Simulation summary

Formula	Symmetry	Method	Energy relative to the Cm structure [meV/atom]
rhombohedral MgO₂Zn	R3̄m, no. 166	DFT (PBEsol)	-3.70
rhombohedral SSeZn₂	R3m, no. 160	Stillinger-Weber (force field)	1.43
CsCl-type CuZr	-	PET-MAD-S 1.6 (machine-learned potential)	52.73
cubic K₂NbO₆Ta	Fm3̄m, no. 225	r2SCAN meta-GGA	3.75